- Ta5WMo4 (P4/mmm): DFT-LDA (remark: doubtful: it includes the strain energy of another functional's geometry) E_form -0.17 eV/atom
- AlAuScLi (F-43m, no. 216): PET-OMat-S (machine-learned potential) E_form -0.65 eV/atom
- Sn2MoNb5 (P-4m2, no. 115): DFT (PBEsol) E_form -0.22 eV/atom
- IrCs2ClBr5 (I4mm, no. 107): MACE-MPA-0 (machine-learned potential) E_form -1.20 eV/atom
- Sr2AsBr (I41/amd, no. 141): DFT (PBEsol) E_form -1.64 eV/atom
- Sn2Zn2Sr (P21/m, no. 11): DFT (PBEsol) E_form -0.39 eV/atom
- Cd3MgSSe3 (Pm, no. 6): PET-OMAD-S (machine-learned potential) E_form -0.74 eV/atom
- Y4P2TeSe (C2/m): DFT (r2SCAN) E_form -1.93 eV/atom